Simulation summary

interstitial H in amorphous InGaZnO4 (168-atom sample no. 5) was studied in HSE06 + transition-state theory with r²SCAN prefactors (remark: a learned potential made the glass; the activation energy is too high, to judge by measurements), where its diffusion activation energy of the defect (charge state +1, 100–400 °C) equals 1.15 eV and its log10 D0 (cm²/s), q = +1, 100–400 °C equals -2.1.